Simulation summary

Q: What does r2SCAN give for Ni15PdGe4 (space group P4/mmm)?
A: The theoretical E_g is 0.00 eV.

Q: What does HSE06 give for SnVF2 (space group C2/m)?
A: The theoretical E_g is 0.00 eV.

Q: What does HSE06 give for C4H6ClLiN2 (space group Pca21)?
A: The theoretical E_g is 6.15 eV.

Task: estimate the HSE06 result for Y3CuSe2 (space group C2/m).
Answer: theoretical E_g 0.00 eV

Q: What does GW (G0W0 from r2SCAN) give for SbO(PO4) (space group C2/c)?
A: The theoretical E_g is 6.02 eV.

Q: What does HSE06 give for NiMnSe2 (space group P4/mmm)?
A: The theoretical E_g is 0.63 eV.

Task: estimate the HSE06 result for La2MnFeO6 (space group C2/m).
Answer: theoretical E_g 2.26 eV

Task: estimate the HSE06 result for Ag2Ir3O8 (space group C2/m).
Answer: theoretical E_g 0.60 eV